Calculations on an O vacancy with added NH near the interface of amorphous SiO2 on amorphous InGaZnO4 (model 2) (1.7 Å into the amorphous SiO2 from interface 1) with HSE06 (remark: one site in one model) yield a net magnetic moment (spin only) in charge state 0 of 0.00 μB.
With HSE06, we obtain for an O vacancy near the interface of HfO2/SiO2 on Si(001) (2.7 Å into the amorphous HfO2 from interface 2, the first interface of SiO2 with HfO2, at a site bonded to 3 Hf) (remark: one site in one model) a net magnetic moment (spin only) in charge state +1 of 1 μB, a R_min(Hf-Hf) across the vacancy (charge +1) of 3.40 Å and a maximum Hirshfeld spin moment on a single atom (Hf), charge state +1 of 0.26 μB.
Calculations on Mo on an outer site of N in free-standing monolayer MoSi2N4 with HSE06 (remark: such sites, shapes and spins missed their lab check) yield a total spin moment, charge state 0 of 3 μB and a total spin moment, charge state -1 of 2 μB.
With HSE06, we obtain for interstitial C near the interface of SiO2 on 4H-SiC(1-100) (1.1 Å into the amorphous SiO2 from interface 1, bonded to 1 C + 1 O at charge +2, bonded to 1 O + 2 Si at charge -2) (remark: one site in one model; the defect moves or rebonds away from this site) a net magnetic moment (spin only) in charge state -2 of 0.00 μB, a minimum bond length at the C atom (C–O bond), charge state -2 of 1.213 Å and an IAO charge of the C atom, charge state -2 of -0.14 e.